* Si(111), with one H on each top Si atom, reaction Si-H* + BCl3 → Si-BCl2* + HCl (ligand exchange on a hydrogen-ended surface), 1.15 nm² cell: rev-vdW-DF2//r²SCAN+rVV10 (remark: not checked against measurements) adsorption energy before reaction (negative if bound) -0.27 eV, reaction energy (from the separated reactants to the separated products) 0.55 eV, reaction energy (from the separated reactants to the adsorbed products, before desorption) 0.39 eV, desorption energy of the gaseous product 0.15 eV
* amorphous SiO$_{2}$ with a surface OH density of 4.1 nm⁻², reaction O-H* + SiMe3(NHSiMe3) → O-SiMe2(NHSiMe3)* + CH4 (first ligand exchange), 1.45 nm² cell: HSE06-D3(BJ)//r²SCAN+rVV10 with a ωB97M-V cluster correction (remark: not checked against measurements; one patch of a glass that a learned potential made) adsorption energy before reaction (negative if bound) -1.24 eV, reaction energy (from the separated reactants to the separated products) -1.97 eV, reaction energy (from the separated reactants to the adsorbed products, before desorption) -2.22 eV, desorption energy of the gaseous product 0.26 eV